Simulation summary

| Formula | System | Functional | Remark | Quadrupole coupling C_Q of ⁷¹Ga [MHz] |
|---|---|---|---|---|
| a-InGaZnO$_4$ | Ga atom (bonded to 4 O; 3.93 Å from the defect) at an O vacancy holding one H (charge -1; as H on metal; the missing O was bonded to 2 Ga and 2 Zn; nearest metals Zn at 2.0 Å, Ga at 2.0 Å, Zn at 2.0 Å, Ga at 2.4 Å and Zn at 3.3 Å) | LAK on r2SCAN geometries | such values missed their lab check; a learned potential made the glass; metals trap two of the electrons, and in HSE06 such forms are almost never as stable as charge +1; the sign means little, as η is near 1 | 13.8 |